Compound, Theory, Remark, Binding energy of the free neutral atom to the sheet (positive if bound) [eV]
substrate-free 1L 2H-WSe₂ containing an intralayer Co interstitial, rev-vdW-DF2, the same atoms are lower as another defect; not checked against measurements, 2.00